{"formula": "gaseous MoBr2(CO)3", "case": "name: dibromotricarbonylmolybdenum", "xc": "ωB97M-V//ωB97X-D3(BJ)", "remark": "not checked against measurements; a ground state's spin is unsure", "vertical ionization energy [eV]": 8.67, "adiabatic ionization energy [eV]": 8.01, "vertical electron affinity [eV]": 2.42, "adiabatic electron affinity [eV]": 3.21}
{"formula": "near-interface V_N, SiO2 on the polar faces of GaN", "case": "5.9 Å into the GaN from interface 2 (N-face (000-1) GaN against SiO2), site bonded to 4 Ga", "xc": "TASK", "remark": "one site in one model; shallow levels aren't counted", "stable charge with the Fermi level at the VBM of GaN [e]": 3, "stable charge with the Fermi level at the CBM of GaN [e]": -1}
{"formula": "amorphous gallium-zinc oxide (1:5 Ga:Zn)", "case": "Ga atom (bonded to 4 O at 1.79 to 1.94 Å) (the lower in coupling of 2 such), defect-free, melt-quenched sample 2", "xc": "LAK on r2SCAN geometries", "remark": "such values missed their lab check; a learned potential made the glass", "quadrupole coupling C_Q of ⁷¹Ga [MHz]": -22.7}
{"formula": "otherwise H-passivated Si(001)-(2×1) surface", "case": "band of the twist of SiH2 bonded to two Si (one mode per cell) at the reacting site before the step Cl* + H* → HCl(g) (with both atoms from the first of two neighbouring top atoms that aren't dimerised (SiH-Cl and SiH-H); each site atom also has an outer H), 2.4 nm² per periodic cell", "xc": "r2SCAN+rVV10", "remark": "not checked against measurements; this method's intensities are noisy on Si and Ge, and weak ones by twofold or more", "infrared intensity (per cell, field normal to the surface) [km/mol]": 0.4}
{"formula": "orthorhombic platinum silicide", "sg": "Pnma, #62", "case": "(100) facet, outer planes as cut: Pt/Pt/Si/Si at depths of 0.0/0.1/1.0/1.9 Å, axes: 5.7 × 3.6 × 6.0 Å", "xc": "optB88-vdW//rev-vdW-DF2", "remark": "not checked against measurements", "work function [eV]": 5.5, "lab value": "PtSi (Pnma): work function = 5.4 eV (300 K)"}
{"formula": "Ca-Hf co-doped wurtzite GaN with 4.17% Ca and 4.17% Hf on the cation sites", "case": "stress-free, single Ga44Ca2Hf2N48 special quasirandom structure, collective polarization reversal through the hexagonal-BN-like intermediate", "xc": "DFT (PBEsol)", "remark": "the same calculation in r2SCAN+rVV10 missed its lab check; real films switch at far lower fields", "intrinsic coercive field from the path's steepest slope (forward) [MV/cm]": 34.5, "intrinsic coercive field from the path's steepest slope (backward) [MV/cm]": 33.5}
{"formula": "O vacancy close to the Ge(001)/Al2O3 interface", "case": "3.4 Å into amorphous Al2O3 from interface 2, the lower (001) face of Ge against Al2O3, site bonded to 3 Al", "xc": "TASK", "remark": "one site in one model; one charge is only metastable; a nearby site is lower; a lower state of another sort isn't counted; includes a wider rearrangement of the stack; not converged with the cell's size; a lower structure may be missing; the same calculation in HSE06 missed its lab check", "transition level above valence band of Ge (+2/+1) [eV]": 1.13, "transition level above valence band of Ge (+2/0) [eV]": 1.05}
{"formula": "RhZn13", "sg": "C2/m", "xc": "RPBE//rev-vdW-DF2", "remark": "not checked against measurements", "harmonic enthalpy of formation at 298 K [eV/atom]": -0.123}
{"formula": "a single N adatom on bare β-Mo2N(001)", "xc": "transition-state theory on rev-vdW-DF2", "remark": "the same calculation in r2SCAN+rVV10 missed its lab check on barriers", "rate per path of hopping in the second easiest direction (25 °C) [s⁻¹]": 1.9e-27, "rate per path of hopping in the second easiest direction (100 °C) [s⁻¹]": 1.6e-19, "rate per path of hopping in the second easiest direction (250 °C) [s⁻¹]": 1.6e-10, "rate per path of hopping in the second easiest direction (400 °C) [s⁻¹]": 1.6e-05}
{"formula": "aqueous cleavage of the Si-N bond of Si(NHSiH3)2(OH)-NHSiH3 (a cluster model of silicon nitride) by NH2OH (by its O)", "case": "with 3 extra explicit water molecules and 1 M etchant, via an associative route", "xc": "ωB97M-V/SMD//B3LYP-D4", "remark": "this method missed its lab check", "electronic energy of the third transition state relative to the separated reactants (Si-N breaks) [kJ/mol]": -25.9, "electronic energy of the product complex relative to the separated reactants [kJ/mol]": -56.2}
{"formula": "GeSi3", "sg": "P-4m2", "case": "B on Si's site, an ordered alloy, on the 1c site with 4 Si neighbours at a mean 2.36 Å, in the growth that favours it most, with chemical potentials relative to the elements of -0.06 eV for B and 0 eV for Si", "xc": "r2SCAN with HSE06 band edges", "remark": "not checked against measurements", "formation energy with Fermi level at valence band top (charge -1) [eV]": 1.20, "formation energy with Fermi level in mid gap [eV]": 0.73}
{"formula": "clean Ir(111) surface", "case": "O atom (in O3Ru; bonded to Ru) of reacted RuO4 (split into O3Ru (on Ir) and O (on Ir)), at a coverage of 0.98/nm²", "xc": "PBEsol ΔSCF on r2SCAN+rVV10 geometries", "remark": "its lab check passed, but had no case like this; other products may be lower", "core-level O 1s binding energy (from the Fermi level, calibrated to one measured line) [eV]": 529.57}
{"formula": "AlH3 adsorbed on Al/Sc-terminated Al3Sc(111)", "xc": "optB88-vdW//rev-vdW-DF2", "remark": "the same calculation in rev-vdW-DF2 missed its lab check on binding energies; some starts fell apart, so it may be short-lived", "harmonic free energy of adsorption at 10 Pa (200 °C) [eV]": -0.69, "harmonic free energy of adsorption at 10 Pa (300 °C) [eV]": -0.45, "harmonic free energy of adsorption at 10 Pa (400 °C) [eV]": -0.22}
{"formula": "gaseous InMe3(NHMe2)", "xc": "PBE0-D3(BJ)", "In-C distance (centre to ligand) [Å]": 2.180, "In-N distance (centre to ligand) [Å]": 2.414, "intrinsic atomic orbital charge on the central In [e]": 0.91, "Bader charge on the central In [e]": 1.28}
{"formula": "gallium nitride", "case": "interstitial O (O_i) diffusion, path: the lowest for long-range travel within one plane, charge 0", "xc": "DFT (PBEsol)", "remark": "a rival form or path lies close; not checked against measurements", "lowest principal value of the saddle's elastic dipole less the ground state's orientation average (positive if it expands the crystal) [eV]": -9.3, "middle principal value of the saddle's elastic dipole less the ground state's orientation average (positive if it expands the crystal) [eV]": 2.0, "highest principal value of the saddle's elastic dipole less the ground state's orientation average (positive if it expands the crystal) [eV]": 6.5}
{"formula": "gas-phase dissociation SnCpCl3 → SnCl3 + Cp", "xc": "r2SCAN-D4//ωB97X-D3(BJ)", "remark": "not checked against measurements", "bond dissociation energy at 0 K [eV]": 1.98}